| compound | symmetry | system | functional | remark | result |
|---|---|---|---|---|---|
| anatase (TiO2) | - | K on Ti's site, in the growth that favours it most | r²SCAN with HSE06 band edges | - | formation energy with Fermi level at valence band top (charge +3) 3.01 eV; formation energy with Fermi level at valence band top (charge +2) 3.84 eV; formation energy with Fermi level at valence band top (charge 0) 6.73 eV; formation energy with Fermi level at valence band top (charge -1) 8.10 eV; formation energy with Fermi level at valence band top (charge -3) 11.95 eV |
| monoclinic Cu2Au2Zn | C2/m | - | r²SCAN | - | quadrupole coupling size (Au) 87.7 MHz; highest NQR line (Au) 48.1 MHz |
| orthorhombic MnPd2Zn | Pmmm | - | r²SCAN with spin–orbit coupling | - | orbital moments (spins along c, Mn) 0.013 μB; orbital moments (spins along b, Mn) 0.012 μB |
| monoclinic ZnFe4F12 | C2/m | - | r²SCAN+U shifted to the HSE06 gap | - | onset of direct absorption at 10 per μm 4.48 eV |
| monoclinic BaSi2O5 | C2/c | temp. 300 K | r²SCAN | - | median free path (heat carriers) 2.0 nm; median lifetime (heat carriers) 1.1 ps |
| tetragonal V6Ga2C | I4/mmm | - | r²SCAN | - | lowest plasmon 17.49 eV; width of hyperbolic range 0.00 eV |
| monoclinic La2CuAu | P2_1/m | - | r²SCAN | - | field gradient Vzz (Au) 21.9 ×10²¹ V/m²; field gradient's asymmetry (Au) 0.01 |
| orthorhombic Y3IrO | Cmcm | - | r²SCAN | - | electrons outside the atoms per formula unit 0.08 |
| tetragonal NpPd2Ge2 | I4/mmm | - | r²SCAN | - | field gradient Vzz (Pd) 1.48 ×10²¹ V/m²; field gradient's asymmetry (Pd) 0.16; quadrupole coupling size (Pd) 23.6 MHz; highest NQR line (Pd) 7.05 MHz; field gradient Vzz (Ge) 5.62 ×10²¹ V/m²; field gradient's asymmetry (Ge) 0.03 |
| monoclinic Ba2MgSi2O7 | - | antisite Mg on the Ba sublattice (MgBa), growth conditions giving the lowest defect formation energy | r²SCAN with HSE06 band edges | - | formation energy with Fermi level at valence band top (charge +1) 0.71 eV |
| orthorhombic Lu(OH)2Cl | Pnma | temp. 300 K | r²SCAN+rVV10 | - | four phonon percent of heat carrying phonons scattering 7; tunnelling percent of conductivity 4 |
| tetragonal Zn4MnTe4Se | I-4 | - | r²SCAN+rVV10 | - | rms displacement at 298 K (Zn, c) 0.123 Å; rms displacement at 298 K (Zn, perpendicular to c) 0.124 Å; rms displacement at 298 K (Mn, c) 0.126 Å; rms displacement at 298 K (Mn, perpendicular to c) 0.125 Å; rms displacement at 298 K (Te, c) 0.108 Å; rms displacement at 298 K (Te, perpendicular to c) 0.109 Å |
| tetragonal PtCrHfO6 | P4_2nm | - | r²SCAN with spin–orbit coupling | - | magnetic anisotropy constant 0.31 MJ/m³; magnetic anisotropy energy 0.19 meV per magnetic atom; magnetic anisotropy field 3.3 T; magnetic hardness parameter 2.66; bound on the energy product 11 kJ/m³ |
| trigonal ordered Cd0.2Zn0.8Te | P3m1 | - | r²SCAN with spin–orbit coupling | - | undoped Seebeck coefficient with scattering by density of states (600 K) -916 μV/K; undoped Seebeck coefficient with scattering by density of states (900 K) -617 μV/K |
| tetragonal RhIr | I4_1/amd | 193Ir nuclear gamma resonance (NGR) spectrum | r²SCAN | - | quadrupole splitting (Ir) -0.21 mm/s; field gradient Vzz (Ir) -1.39 ×10²¹ V/m²; field gradient's asymmetry (Ir) 0.00 |
| orthorhombic ZrO2 | Pca2_1 | Hf substituting for Zr (HfZr), growth conditions giving the lowest defect formation energy | r²SCAN with HSE06 band edges | further charges may be stable | formation energy with Fermi level at valence band top (charge 0) 0.07 eV |
| rhombohedral Rb8AuI4Cl3 | R-3m | 197Au nuclear gamma resonance (NGR) spectrum | r²SCAN+rVV10 | - | quadrupole splitting (Au) -0.32 mm/s; field gradient Vzz (Au) -2.98 ×10²¹ V/m²; field gradient's asymmetry (Au) 0.00 |
| orthorhombic Fe5Al3 | Cmmm | - | r²SCAN with spin–orbit coupling | - | magnetic anisotropy constant 0.12 MJ/m³; magnetic anisotropy energy 0.015 meV per magnetic atom |
| orthorhombic MgZrNi10 | Pmmm | - | r²SCAN with spin–orbit coupling | - | magnetic anisotropy constant 0.48 MJ/m³; magnetic anisotropy energy 0.045 meV per magnetic atom; magnetic anisotropy field 4.0 T; magnetic hardness parameter 2.54; bound on the energy product 19 kJ/m³ |
| trigonal CsHgIrF6 | P312 | - | r²SCAN shifted to the HSE06 gap with spin–orbit coupling | - | direct absorption at 589 nm 5.0 per μm |
| Ti3Au2In3 | P-62m | 197Au Mössbauer spectrum | r²SCAN | - | quadrupole splitting (Au) -0.12 mm/s; field gradient Vzz (Au) -0.98 ×10²¹ V/m²; field gradient's asymmetry (Au) 0.90 |
| Cr0.125Zr0.875O2 | P2_1/c | disordered solid solution | r²SCAN | - | mean sizes of spin moments in atomic spheres (Cr) 1.77 μB |
| trigonal CaHfIrO6 | P-31c | 193Ir nuclear gamma resonance (NGR) spectrum | r²SCAN | - | quadrupole splitting (Ir) 0.10 mm/s; field gradient Vzz (Ir) 0.61 ×10²¹ V/m²; field gradient's asymmetry (Ir) 0.31 |
| tetragonal Fe5Rh4Ir | P4/mmm | 193Ir nuclear gamma resonance (NGR) spectrum | r²SCAN | - | quadrupole splitting (Ir) 0.05 mm/s; field gradient Vzz (Ir) 0.34 ×10²¹ V/m²; field gradient's asymmetry (Ir) 0.00 |